First-principles data

* second intermediate in the aqueous cleavage of the Ge-H bond of GeH3-H by OH⁻ with N(CH3)4⁺, 3 further explicit waters, etchant at 1 mol/L, its parts already together, associative path; at this point: with the bond broken and a new group on the center: B3LYP-D4/C-PCM Ge-H distance (bond to the leaving group) 3.636 Å, Ge-O distance (new bond) 1.815 Å, angle between the new bond and the bond to the leaving group 38 degrees